First-principles data

Compound; Case; Functional; Remark; Initial-state O 1s binding-energy shift (relative to its element's mean in the defect-free film) [eV]; Initial-state O 1s binding-energy shift (relative to the same atom without the defect) [eV]
amorphous InGaZnO4; "O atom (bonded to 1 In and 2 Ga; 2.78 Å from the defect) at an O vacancy (charge 0; the missing O was bonded to 1 Ga and 3 Zn; nearest metals Ga at 1.5 Å, Zn at 1.5 Å, Zn at 2.6 Å, Zn at 2.7 Å and Ga at 3.6 Å)"; DFT (r2SCAN); "not checked against measurements; a learned potential made the glass; with the core hole its sign may differ"; -0.08; -0.17